amorphous HfO2 with 6.7 OH groups/nm², surface O atom (bonded to H and Hf, and to Mo of the adsorbate; 1.9 Å below the adsorbate-free surface's top heavy atom) beside intact adsorbed MoO2Cl2, coverage = 0.84/nm2; r2SCAN ΔSCF on r2SCAN+rVV10 geometries (remark: its lab check passed, but had no case like this; one small patch, and a learned potential made the glass); core-level O 1s binding energy (from the vacuum level of the adsorbate-free surface, calibrated to one measured line) 536.34 eV; core-level O 1s binding-energy shift (relative to the substrate's own line) 1.99 eV; initial-state part of the O 1s shift (relative to the substrate's own line) 1.28 eV; final-state (screening) part of the O 1s shift (relative to the substrate's own line) 0.71 eV
dehydrated amorphous SiO2 with strained, exposed Si sites and 1.4 free OH/nm², surface O atom (bonded to Si, and to Si of the adsorbate; 0.8 Å below the adsorbate-free surface's top heavy atom) beside reacted Si2Cl6 (split into Cl5Si2 (on O) and Cl (on Si)), coverage = 0.69/nm2; PBEsol ΔSCF on r2SCAN+rVV10 geometries (remark: its lab check passed, but had no case like this; one small patch, and a learned potential made the glass; the surface is metastable, as it has a lower form; other products may be lower); core-level O 1s binding energy (from the vacuum level of the adsorbate-free surface, calibrated to one measured line) 538.13 eV; core-level O 1s binding-energy shift (relative to the substrate's own line) -0.04 eV
hydroxylated α-Al2O3(0001), with 15.3 bridging OH per nm², O atom (in CH3O3S, which has no bond to the surface; bonded to S; accepting 2 H bonds from O) of reacted MeSO3H (split into CH3O3S (with no bond to the surface) and H (on O)), coverage 0.73 per nm²; PBEsol ΔSCF on r2SCAN+rVV10 geometries (remark: its lab check passed, but had no case like this; other products may be lower); core-level O 1s binding energy (from the vacuum level of the adsorbate-free surface, calibrated to one measured line) 536.19 eV; core-level O 1s binding-energy shift (relative to the substrate's own line) 1.85 eV
ZrO2(001) (monoclinic, hydroxylated, bridging OH at 7.5 nm⁻²), O atom (in ClMoO2; bonded to Mo) of the adsorbed product of the step O-H* + MoO2Cl2 → O-MoO2Cl* + HCl, coverage = 0.93/nm2; PBEsol ΔSCF on r2SCAN+rVV10 geometries (remark: its lab check passed, but had no case like this; the product may have lower forms); core-level O 1s binding energy (from the vacuum level of the adsorbate-free surface, calibrated to one measured line) 535.61 eV; core-level O 1s binding-energy shift (relative to the substrate's own line) 0.48 eV
Si(111) surface with each outermost Si atom capped by one H atom, O atom (bonded to 2 Si of the surface) of reacted N2O (split into N2 (with no bond to the surface) and O (on Si)), coverage = 0.87/nm2; HSE06 ΔSCF on r2SCAN+rVV10 geometries (remark: other products may be lower); core-level O 1s binding energy (from the vacuum level of the adsorbate-free surface, calibrated to one measured line) 535.72 eV